DFT-LDA predicts that PdSi15O32 (P1) has a largest spin moment on one atom of 0.764 μB.